First-principles data

compound, symmetry, case, theory, result
zinc metatitanate, "P-1, #2", -, DFT (r2SCAN), longest distance from O to its first shell of neighbours 2.183 Å
GaO, Imm2, +0.5% uniaxial strain along [010], DFT (r2SCAN), longest distance from O to its first shell of neighbours 1.897 Å; mean transverse strain -0.108 %